Computed values

When Nb_Mo in free-standing monolayer Janus 2H-MoSSe is calculated with r2SCAN+rVV10 + spin-orbit coupling (remark: such values missed their lab check), the (0/−) level relative to the valence band maximum is 0.46 eV, the (0/−) level's depth below the conduction band minimum is 1.14 eV and the defect level ε(0/-1) with respect to the vacuum level is -5.36 eV.

We ran DD-RSH-CAM on a Mo atom occupying an Y lattice site (MoY) in C-type yttrium(III) oxide (site 8a, first coordination shell 6 × O, average site–O distance 2.28 Å) (remark: less sure for a partly filled d or f shell; the carriers may be the host's own; a charge may not be stable; the host's gap may be too wide) and found that its (0/−) level relative to the valence band maximum is 6.67 eV and its (0/−) level's depth below the conduction band minimum is 0.41 eV.

We ran G₀W₀@r2SCAN + r2SCAN relaxation energies on a Ge atom occupying an Y lattice site (GeY) in orthorhombic yttrium trifluoride (remark: an unsure finite-size correction; the carriers may be the host's own; a charge may not be stable; the host's gap may be too narrow; not converged with the cell's size; not checked against measurements) and found that its (2−/3−) level relative to the valence band maximum is 10.69 eV.

We ran G₀W₀@r2SCAN + r2SCAN relaxation energies on a N atom occupying an O lattice site (NO) in m-zirconium oxide (Wyckoff 4e, neighbour shell 3 × Zr + 1 × O, d_avg = 2.21 Å) (remark: the host's gap may be too narrow; not converged with the cell's size; not checked against measurements) and found that its (2+/0) level relative to the valence band maximum is 1.88 eV and its (0/−) level relative to the valence band maximum is 2.03 eV.

We ran HSE on a vacancy of S beside a vacancy of S across the layer in free-standing monolayer 2H-MoS2 (remark: such values missed their lab check) and found that its (+/0) level relative to the valence band maximum is -0.10 eV, its (+/0) level's depth below the conduction band minimum is 2.32 eV, its defect level ε(+1/0) with respect to the vacuum level is -6.48 eV, its (0/−) level relative to the valence band maximum is 1.73 eV, its (0/−) level's depth below the conduction band minimum is 0.49 eV and its defect level ε(0/-1) with respect to the vacuum level is -4.65 eV.

We ran r²SCAN on Ru on Al's site in alpha-Al2O3 in R-3c (net spin 3 μB at charge +2 and 2 μB at charge +1) (remark: this method missed its lab check) and found that its (2+/+) level relative to the valence band maximum is 0.99 eV and its (2+/+) level's depth below the conduction band minimum is 6.17 eV.

When the P–vacancy complex (PGe–VSi) in zinc-blende Si0.5Ge0.5 (alloy with ordered site occupancies, energetically preferred defect structure taken separately for each charge) is calculated with HSE (remark: not checked against measurements), the (+/0) level relative to the valence band maximum is 0.13 eV, the dε(+1/0)/dP, referenced to the VBM is -26 meV/GPa and the pressure coefficient of the depth of the (+1/0) charge transition level below the conduction band edge is 9 meV/GPa.

When a N atom occupying an O lattice site (NO) in rhombohedral lanthanum aluminum oxide in R-3c (lowest-energy configuration for each charge state) is calculated with DD-r2SCAN (remark: not checked against measurements), the (0/−) level relative to the valence band maximum is 2.53 eV.

When Te on Si's site in FeSi-type RuSi in P213 is calculated with DD-RSH-CAM (remark: an unsure finite-size correction; spin-orbit coupling matters here, and is left out; a less sure level; a level near a band edge may be too shallow; a charge may not be stable; this method missed its lab check), the (2+/+) level relative to the valence band maximum is 0.18 eV, the (2+/+) level's depth below the conduction band minimum is 0.29 eV, the (+/0) level relative to the valence band maximum is 0.33 eV and the (+/0) level's depth below the conduction band minimum is 0.14 eV.

We ran r2SCAN+rVV10 on In_Sn in free-standing monolayer 1T-SnS2 (remark: one charge is never the lowest in HSE06 (negative U); such values missed their lab check) and found that its (+/0) level relative to the valence band maximum is 0.47 eV, its (+/0) level's depth below the conduction band minimum is 1.48 eV, its defect level ε(+1/0) with respect to the vacuum level is -6.64 eV, its (0/−) level relative to the valence band maximum is 0.53 eV, its (0/−) level's depth below the conduction band minimum is 1.43 eV and its defect level ε(0/-1) with respect to the vacuum level is -6.59 eV.

We ran r2SCAN+rVV10 + spin-orbit coupling on a lone Ti adatom on free-standing phosphorene-like (puckered) monolayer GeS (remark: the same atoms are lower as another defect; such values missed their lab check) and found that its (0/−) level relative to the valence band maximum is 2.05 eV, its (0/−) level's depth below the conduction band minimum is -0.10 eV and its defect level ε(0/-1) with respect to the vacuum level is -3.28 eV.

When O2_Se defect in free-standing single-layer 2H-MoSe2 is calculated with rev-vdW-DF2 (remark: such values missed their lab check), the (0/−) level relative to the valence band maximum is 1.71 eV, the (0/−) level's depth below the conduction band minimum is -0.22 eV and the defect level ε(0/-1) with respect to the vacuum level is -3.82 eV.